DFT results

compound  symmetry  method  remark  electronic density of states near the Fermi level (within about 0.4 eV) [states/eV per atom]
strontium calcium germanide (SrCaGe2)  Amm2  DFT-LDA  -  0.415
TlInS  P3m1  DFT-LDA  doubtful  0.242